First-principles data

According to DFT-HSE06, CuBe2GaS4 (I-4) has a magnetic moment of 0.00 μB/atom. At the DFT-r2SCAN level, Y₃Au₇Si₄ (yttrium gold silicide) (C2/m, #12) shows a magnetic moment of 0.00 μB/atom. At the DFT-r2SCAN level, Co₂ZnSi (cobalt zinc silicide) (Fm3̄m, #225) shows a magnetic moment of 0.00 μB/atom. At the DFT-r2SCAN level, C15 ZrCo2 (Fd-3m) shows a magnetic moment of 0.68 μB/atom. According to DFT-PBEsol, CoNiSi4 (R-3m) has a magnetic moment of 0.00 μB/atom. At the DFT-r2SCAN level, Ti₆N (titanium nitride) (P3̄1m, #162) shows a magnetic moment of 0.00 μB/atom. According to r²SCAN+rVV10, CaMg2Bi2 (P-3m1) has a magnetic moment of 0.00 μB/atom. At the r²SCAN+D4 level, PrRhI (P-3m1) (remark: 4f moments left out) shows a magnetic moment of 0.00 μB/atom. At the r²SCAN+rVV10 level, Ag₂HgSiTe₃S (Cm, #8) shows a magnetic moment of 0.00 μB/atom. According to r²SCAN+U+rVV10, FeVSbO₆ (P4₂nm, #102) has a magnetic moment of 0.00 μB/atom. At the DFT-r2SCAN level, the La-Ni-Au compound LaNiAu₂ (Cmcm, #63) shows a magnetic moment of 0.00 μB/atom. At the DFT-r2SCAN level, the Y-Bi compound Y₅Bi₃ (Pnma, #62) shows a magnetic moment of 0.00 μB/atom.